Computed values

MgZnO2 (Pmc2_1), Sn(Zn) defect, ordered alloy; hybrid DFT (HSE06); d_min(Sn–O), q = +2 1.95 angstrom; tin displacement from the lattice site in the +2 charge state 0.06 angstrom; d_min(Sn–O), q = +1 2.05 angstrom; tin displacement from the lattice site in the +1 charge state 0.03 angstrom; d_min(Sn–O), q = 0 2.10 angstrom; tin displacement from the lattice site in the 0 charge state 0.11 angstrom